compound & symmetry & system & theory & remark & E$_{vac}$ − E$_F$ [eV] \\
\hline
CaPtAl$_2$ & R3m, rhombohedral & (11-20)-oriented surface, d$_{slab}$ = 8.6 Å & PBEsol & - & 3.88 \\
Sc2MoMn & P4mm & (110) surface, 6.4 Å film & r2SCAN+rVV10 & - & 3.64 \\
Pt5AgZn6 & Cmmm & (010) surface, 12.0 Å film & vdW-DF2 & - & 5.13 \\
LaYSeS & R3m, rhombohedral & (11-20)-oriented surface, d$_{slab}$ = 8.0 Å & LDA & - & 2.91 \\
Pd$_8$Te & I4/mmm, tetragonal & (100)-oriented surface, d$_{slab}$ = 8.3 Å & r2SCAN & - & 4.74 \\
Zr$_2$NbTe$_6$ & C2/m, monoclinic & 2D form, number of layers: 1 & vdW-DF2 & - & 5.12 \\
Mg2Y3Sc & P4/mmm & (101) surface, 7.0 Å film & LDA & doubtful: the cells may differ in a second way, such as a distortion that only some of them made, so their differences needn't come from the stated change & 3.38 \\
Ti$_2$WSi$_2$ & P4/mbm, tetragonal & (101)-oriented surface, d$_{slab}$ = 10.6 Å & HISS+SOC & - & 4.01 \\